At the DFT (PBEsol) level, Zn substituting for Cd (next to 1 Se and 3 Te) in Cd2SeTe (R3m) (1 in 14) shows a lattice parameter along the a axis of 4.431 Å, a c of 21.66 Å, an average distance from the dopant site to its 4 nearest neighbors of 2.573 Å and a volumetric strain based on volume per atom of -1.500 %.